Calculated properties

| formula | system | method | remark | isotropic HFCC for lanthanum-139 [MHz] | b(¹³⁹La) (A∥ = a$_{iso}$ + 2b) [MHz] |
|---|---|---|---|---|---|
| hexagonal La$_2$O$_3$ | Si$_{\mathrm{La}}$–N$_{\mathrm{O}}$, charge +1, spin 1/2, on the O site with 6 La at a mean 2.73 Å, about Cs symmetry, nucleus: La with 6 O at 2.35 to 2.88 Å and 1 N at 2.75 Å, 2.75 Å from the atom with the most spin, mean of 2 alike | r2SCAN on HSE06 geometries | this charge is never the stable one; the isotropic part lacks core polarization | -18.2 | -1.67 |